otherwise clean Ge(111)-2×2 with adatoms, reaction F* + H* → HF(g) (recombinative desorption) at an adatom and the nearest rest atom (Ge-F and Sn-H), periodic surface cell, 1.66 nm² by RPBE//r2SCAN+rVV10 (remark: not checked against measurements) → overall reaction energy, products separated 0.32 eV, ΔE_rxn (adsorbed products, before desorption) 0.24 eV, energy of desorption of the gaseous product 0.07 eV
single H_Al defect 5.7 Å beneath the Al-terminated NiAl(100) surface, H off-centre in the vacancy, vacancy formation energy included by rev-vdW-DF2 (remark: this method missed its lab check on pure metals; the clean slab may be magnetic) → E_f(H_Al) with μ_H = ½ E(H2, g) and μ_Al from bulk Al 2.60 eV
gaseous VO(NH2)3, name: triamidooxovanadium by G0W0@ωB97X-D3(BJ)//ωB97X-D3(BJ) (remark: not checked against measurements) → binding energy of occupied level 1, counted from the highest, with levels of like energy grouped 9.0 eV, binding energy of occupied level 2, counted from the highest, with levels of like energy grouped 10.3 eV, binding energy of occupied level 3, counted from the highest, with levels of like energy grouped 12.0 eV, binding energy of occupied level 4, counted from the highest, with levels of like energy grouped 12.5 eV, binding energy of occupied level 5, counted from the highest, with levels of like energy grouped 13.4 eV, binding energy of occupied level 6, counted from the highest, with levels of like energy grouped 13.6 eV
the reaction SiH2I2* → SiH2I* + I* on Si-terminated NiSi2(111) precovered with 15.6 Si per nm², 1.15 nm² cell by harmonic transition-state theory on optB88-vdW//rev-vdW-DF2 (remark: the same calculation in rev-vdW-DF2 missed its lab check on clean surfaces' barriers) → log10 of the forward rate constant in s⁻¹ at 200 °C 8.3, log10 of the forward rate constant in s⁻¹ at 300 °C 9.0, log10 of the forward rate constant in s⁻¹ at 400 °C 9.5, base-10 logarithm of the reactive sticking coefficient at 300 °C -2.9
amorphous In-Ga-Zn oxide (In:Ga:Zn = 1:4:1), Ga atom (bonded to 4 O; 3.05 Å from the defect) at an O vacancy (charge +2; the missing O was bonded to 1 In, 1 Ga and 1 Zn; nearest metals Ga at 2.0 Å, Zn at 2.3 Å, In at 2.8 Å, Ga at 3.1 Å and Zn at 3.1 Å) by r²SCAN (remark: not checked against measurements; a learned potential made the glass; includes a lasting rearrangement of the glass; without the cell's charged background, about 0.2 eV higher per unit of positive charge; with the core hole its sign may differ) → initial-state Ga 1s core-level binding energy shift relative to the Ga average in the defect-free film 0.12 eV, Ga 1s binding energy shift without final-state effects, relative to the same atom in the absence of the defect 0.21 eV
chlorine-doped ZnTe (F-43m) with a dopant concentration of 5.6×10²⁰ atoms/cm³ (3.12% of the tellurium replaced), periodically repeated neutral impurity, at the pure host's r2SCAN+rVV10 lattice constants, SOC not included by TASK on r2SCAN geometries (remark: not checked against measurements; one dopant per cell can't show mixed charge states) → free-electron count per dopant 1
0.25 ML O(hcp)/Ru(0001)-(2×2), C atom (bonded to H, 2 C and Mo; one of 2 alike) of intact adsorbed Mo(C6H6)2, at a coverage of 0.99/nm² by r2SCAN on r2SCAN+rVV10 geometries (remark: partly dissociated, with a bond stretched by over 18%; at best metastable, as a reacted form is lower; a bond of the surface opens) → ground-state partial charge on C from Bader analysis -0.24 e, atoms-in-molecules (AIM) charge on C with the core vacancy present and its charge counted -1.27 e, Bader electrons gained by the adsorbate upon core-hole creation (overestimates the charge transfer) 0.84, max–min spread in initial-state C 1s chemical shifts among like atoms 0.20 eV
Ni(CH2CCH2) adsorbed on Ni-terminated δ-Ni2Si(100) (axes b < a < c) precovered with 8.6 SiCl per nm², 1.05 nm² cell by r2SCAN+rVV10//rev-vdW-DF2 (remark: the same calculation in rev-vdW-DF2 missed its lab check on clean surfaces; the layer has a lower arrangement that the search missed; it binds differently on the clean surface) → shift in adsorption energy vs. the clean surface (positive if weaker) 2.57 eV